DFT results

Crystal	Space group	System	Theory	Remark	Result
Au2HgSiS3Se	Cm	-	PBEsol+D3(BJ)	-	hole mass (harmonic mean over directions) 0.389 m_e
SnTaMoS6	P3m1	-	SOGGA	doubtful: it includes the strain energy of another functional's geometry	formation energy -0.7 eV per atom
CoAl3	P63/mmc	+1.5% uniaxial strain parallel to [0001]	HSE06	-	calculated band gap 0.0 eV
TaCrPt6	P-6m2	-	HISS	-	volume 15 Å³ per atom